Calculated properties

β-Si<sub>3</sub>N<sub>4</sub>, Si-site Fe, charge -2, spin 2, about Cs symmetry, nucleus: Si with 4 N at 1.65 to 1.75 Å, 3.08 Å from the atom with the most spin / DD-PBE0 on HSE06 geometries (remark: the isotropic part lacks core polarization) / isotropic ²⁹Si hyperfine coupling a -0.84 MHz / axial ²⁹Si hyperfine coupling b (A∥ = a + 2b) -0.40 MHz
loss of one H atom from adsorbed AlHCl2 to the surface, forming AlCl2* and H*, on Al-terminated RuAl(100) / optB88-vdW//rev-vdW-DF2 (remark: the same calculation in rev-vdW-DF2 missed its lab check) / activation barrier from the adsorbed reactant 1.11 eV / energy of the transition state relative to the gas-phase reactant -1.41 eV
BN [F-43m], B-site Ga, N<sub>defect</sub> = 1E+20 cm-3, zero defect charge / PBEsol (partly with r2SCAN force constants) + T-matrix and Boltzmann transport (remark: the same calculation in r2SCAN missed its lab check) / mean phonon-defect scattering rate from the mass change alone (3 THz) 0.66 ns⁻¹ / mean phonon-defect scattering rate from the mass change alone (4 THz) 2.6 ns⁻¹ / mean phonon-defect scattering rate from the mass change alone (6 THz) 32 ns⁻¹ / mean phonon-defect scattering rate from the mass change alone (8 THz) 400 ns⁻¹ / mean phonon-defect scattering rate from the mass change alone (12 THz) 100 ns⁻¹ / mean phonon-defect scattering rate from the mass change alone (16 THz) 67 ns⁻¹
the gas-phase reaction Sb(SiMe3)3 + HF → Sb(SiMe3)2F + SiHMe3 / r2SCAN-D4//PBE0-D3(BJ) (remark: not checked against measurements) / reaction enthalpy at 298 K 16.6 kJ/mol
baddeleyite (ZrO<sub>2</sub>), O vacancy next to O-site N, charge state 0, total spin 1/2, O sites with CN = 4 (avg. O–Zr 2.21 Å) and CN = 3 (avg. 2.09 Å), point group ≈ C1 / DD-PBE0 on HSE06 geometries / net spin on all the N atoms 0.05 electrons / net spin on all the O atoms 0.26 electrons / net spin on all the Zr atoms 0.69 electrons
gas-phase dissociative electron attachment e⁻ + IrMe2 → IrMe + CH3⁻ / r2SCAN-D4//ωB97X-D3(BJ) (remark: not checked against measurements) / thermochemical threshold energy at 0 K 2.73 eV
amorphous SiCN:H with a hydrogen content of 39 at.% (simulation cell Si<sub>36</sub>N<sub>22</sub>C<sub>28</sub>H<sub>54</sub>), reaction Si-C + H2S → Si-SH + H-C of one molecule with one Si-C bond, at one 1.89 Å bond picked for a low transition state and for a low product, with the attacked Si bonded to 1 H, 1 N and 2 C, and the leaving C to 1 H and 3 Si at angles of 90°, 110° and 146° to the bond, at the transition state / r2SCAN+rVV10 (remark: the glass is a bond-switching model) / distance from the attacked Si to the leaving C 2.49 Å / distance from the attacked Si to the molecule's S 2.88 Å / distance from the molecule's S to the transferred H 2.24 Å / distance from the leaving C to the transferred H 1.11 Å
Ta5N6 [P63/mcm] / optB88-vdW//rev-vdW-DF2 (remark: not checked against measurements) / harmonic free energy of formation at 200 °C (from solid Ta and N2 gas at 1 bar) -1.042 eV/atom / harmonic free energy of formation at 300 °C (from solid Ta and N2 gas at 1 bar) -0.989 eV/atom / harmonic free energy of formation at 400 °C (from solid Ta and N2 gas at 1 bar) -0.937 eV/atom